formula & space group & case & functional & remark & distance from the Fe atom to its nearest neighbour, O (charge +6) [Å] & displacement of the Fe atom from the lattice site (charge +6) [Å] & distance from the Fe atom to its nearest neighbour, O (charge +4) [Å] & displacement of the Fe atom from the lattice site (charge +4) [Å] & distance from the Fe atom to its nearest neighbour, O (charge +3) [Å] & displacement of the Fe atom from the lattice site (charge +3) [Å] \\
\hline
ZrO2 & P42/nmc & Fe on Zr's site & DD-RSH-CAM & this charge state isn't settled & 1.89 & 0.63 & 1.82 & 0.75 & 1.82 & 0.70 \\